Calculated properties

Within DFT (PBEsol), Cs$_{4}$As$_{3}$Cl$_{3}$ (space group Cm) ((001) biaxial strain, ε = +1%) is found to have a strain energy of 0.183 meV per atom and an average in-plane normal stress (+ tensile, − compressive) of 0.116 GPa.
La4N3F3 (space group P2/m) (-1.5% biaxial strain in the (001) plane) was studied in PET-MAD-S 1.6 (machine-learned potential), where its strain energy equals 3.164 meV per atom and its average in-plane normal stress (+ tensile, − compressive) equals -1.938 GPa.